1. Hf2SnP [P63/mmc]: r2SCAN meta-GGA cell volume per atom 20.5 A^3/atom